Simulation summary

compound & symmetry & case & method & remark & result \\
\hline
Ni2Cu3Al3 & P-62m, no. 189 & - & SevenNet-l3i5 (machine-learned potential) & without LO-TO splitting & top zone-centre optical mode 373 cm^-1 \\
RbBa2O6At & R-3, no. 148 & - & PET-MAD-S 1.6 (machine-learned potential) & - & volume 18.3 Å³/atom \\
ordered In0.5Al0.5Bi & P-4m2, no. 115 & - & LDA & - & volume 33.6 Å³/atom \\
Mg3ZnO4 & P3m1 & - & WC & - & formation energy -2.41 eV/atom \\
La2Y2PSbBi2 & P2/m, no. 10 & +1.2% isotropic strain within the (100) plane & LDA & - & mean density of states in a window of roughly ±0.2 eV centred on EF 0.167 states/eV per atom; strain energy per atom 2.429 meV per atom; average in-plane normal stress (+ tensile, − compressive) 1.105 GPa \\
ordered Zn0.25Cd0.75Te & R3m, no. 160 & - & rev-vdW-DF2 & - & electron band mass 0.04 m₀ \\
NaOsF6 & R-3 & - & MS0 & - & maximum local spin moment 2.260 μB \\
Tl2SCl4IBr & I4mm, no. 107 & - & r²SCAN & - & calculated lowest direct band-gap energy E_dir 1.704 eV \\